Computed values

compound	method	hole mass in the heaviest direction [mₑ]	holes' distance to the next band at their edge [eV]	electrons' least distance to the next band, among the states near their edge [eV]	holes' least distance to the next band, among the states near their edge [eV]	distance from the electrons' edge to the other spin's [eV]	distance from the holes' edge to the other spin's [eV]
orthorhombic perovskite GaYO3	r2SCAN meta-GGA	7.41	0.07	1.67	0.00	0.00	0.00